Simulation summary

We ran HSE06 on hexagonal Co₂Nb₉S₆ (space group P6̄2m) and found that its calculated band gap Eg is 0.00 eV.